DFT results

formula, method, remark, result
Pm-3m RuAl(110) on Fm-3m NbN(100), r2SCAN+rVV10, -, separation work 3.15 J/m^2; minimum atom–atom distance between film and substrate 2.12 Å; contact potential difference Φ(film) − Φ(substrate) 1.68 eV
ZnAl2O4(110) [Fd-3m] deposited on MgAl2O4(110) [Fd-3m], r2SCAN+rVV10, -, separation work 4.82 J/m^2; minimum atom–atom distance between film and substrate 1.91 Å; dipole-induced potential shift at the interface 1.07 eV
MnTiO3(0001) [R-3] deposited on CdTe(111)B [F-43m], r2SCAN+rVV10, -, separation work 0.766 J/m^2; minimum atom–atom distance between film and substrate 2.25 Å; dipole-induced potential shift at the interface -0.0800 eV
PbF2(110) [Fm-3m] deposited on SnF4(001) [I4/mmm], r2SCAN+rVV10, -, separation work 0.148 J/m^2; minimum atom–atom distance between film and substrate 2.79 Å; dipole-induced potential shift at the interface -0.483 eV
"KCl(110) [Fm-3m] deposited on LuNiSb(110) [F-43m], lattice match 2", r2SCAN+rVV10, -, separation work 0.986 J/m^2; minimum atom–atom distance between film and substrate 2.65 Å; dipole-induced potential shift at the interface -2.50 eV
"CoSi2(110) [Fm-3m] deposited on Cu(100) [Fm-3m], lattice match 3", r2SCAN+rVV10, -, separation work 3.33 J/m^2; minimum atom–atom distance between film and substrate 2.28 Å; contact potential difference Φ(film) − Φ(substrate) 0.524 eV
Sb2Te3(0001) [R-3m] deposited on Ag5SbS4(110) [Cmc2_1], r2SCAN+rVV10, -, separation work 0.268 J/m^2; minimum atom–atom distance between film and substrate 2.96 Å; dipole-induced potential shift at the interface -0.211 eV
SnSe2(0001) [P-3m1] deposited on BN(0001) [P6_3/mmc], r2SCAN+rVV10, -, separation work 0.297 J/m^2; minimum atom–atom distance between film and substrate 3.42 Å; dipole-induced potential shift at the interface 0.253 eV
"CrO2(101) [P4_2/mnm] deposited on Ta2Te3(20-1) [C2/m], lattice match 2", r2SCAN+rVV10, -, separation work 0.361 J/m^2; minimum atom–atom distance between film and substrate 2.84 Å; contact potential difference Φ(film) − Φ(substrate) 1.11 eV
P4/mmm BaNb4O6(001) on I-4 Ni3P(110), r2SCAN+rVV10, -, separation work 1.57 J/m^2; minimum atom–atom distance between film and substrate 2.02 Å; contact potential difference Φ(film) − Φ(substrate) -1.58 eV
P21/c Co2Al9(001) on I4/mmm SnF4(001), r2SCAN+rVV10, this method failed a lab check: work of separation, separation work 2.37 J/m^2
C-terminated antiperovskite-type Ti3AlC(001)–V(110) interface, r2SCAN+rVV10, -, "ideal work of separation (W_sep) 4.50 J/m^2; effective work of adhesion min(W_sep, 2γ_metal) 4.50 J/m^2; equilibrium wetting angle θeq 57.3 deg; film–substrate separation 1.62 Å"
rock salt-type TiN(001)–Cu(001) interface, r2SCAN+rVV10, -, "ideal work of separation (W_sep) 1.83 J/m^2; effective work of adhesion min(W_sep, 2γ_metal) 1.83 J/m^2; equilibrium wetting angle θeq 95.4 deg; film–substrate separation 2.34 Å"
Rh(111) [Fm-3m] deposited on Ta(111) [Im-3m], r2SCAN+rVV10, -, separation work 5.41 J/m^2; minimum atom–atom distance between film and substrate 2.44 Å; contact potential difference Φ(film) − Φ(substrate) 1.27 eV
P-3m1 BaMg2Bi2(0001) on Fm-3m Na2Se(111), r2SCAN+rVV10, -, separation work 0.914 J/m^2; minimum atom–atom distance between film and substrate 2.67 Å; dipole-induced potential shift at the interface 1.61 eV
"GaSe(0001) [P-6m2] deposited on YCuS2(001) [Pnma], lattice match 2", r2SCAN+rVV10, -, separation work 0.293 J/m^2; minimum atom–atom distance between film and substrate 2.45 Å; dipole-induced potential shift at the interface -0.447 eV